DFT results

According to HSE06 ΔSCF on r2SCAN geometries, Sb on Si's site next to interstitial C in diamond cubic Si (Fd-3m) (charge +1, atom: Si with 1 C at 1.77 Å, 2 Si at 2.31 Å and 1 Sb at 2.69 Å, 1.8 Å from the defect) (remark: such values missed their lab check; one k-point can split like atoms by about 0.3 eV; the frozen core may make Si's shifts 10 to 20% too large) has a binding-energy shift of the Si 2p photoemission peak from its position in the defect-free material of 0.77 eV.
According to r2SCAN ΔSCF on HSE06 geometries, a Si atom (bonded to 1 H at 1.52 Å, 1 O at 1.72 Å and 3 Si at 2.35 to 2.43 Å; bonded to the added H; 0.5 Å into the Si from the interface) at interstitial H (charge -1; 0.1 Å into the Si from the interface) in a stack of (110)Si/SiO2 structure (remark: atoms' shifts narrowly missed their lab check; one small model of the interface; the frozen core made Si's shifts 12% too large in test molecules) has a Si 2p binding energy shift with respect to the average in the interior of defect-free silicon of -0.09 eV.
At the r2SCAN ΔSCF on HSE06 geometries level, a Si atom (bonded to 3 C at 2.00 to 2.02 Å; 0.0 Å from the defect's centre; 0.5 Å into the 4H-SiC from the interface at the Si face (0001) of 4H-SiC) at a Si dangling bond (backed by three C) (charge -1; 0.5 Å into the 4H-SiC from the interface at the Si face (0001) of 4H-SiC) in a stack of nitrided SiO2 film on the polar 4H-SiC surfaces (remark: atoms' shifts narrowly missed their lab check; one small model of the interface; the frozen core made Si's shifts 12% too large in test molecules) shows a Si 2p binding energy shift with respect to the average in the interior of defect-free 4H-SiC of -2.12 eV.
According to r2SCAN ΔSCF on HSE06 geometries, a Si atom (bonded to 4 O at 1.60 to 1.62 Å; 5.6 Å into the amorphous SiO2 from the interface) in a stack of SiO2 on unstrained Si0.75Ge0.25(001) (remark: atoms' shifts narrowly missed their lab check; one small model of the interface; the alloy is an ordered stand-in; the frozen core made Si's shifts 12% too large in test molecules; includes this model's interface dipole) has a Si 2p BE shift (reference: mean peak position inside the Si0.75Ge0.25) of 4.23 eV.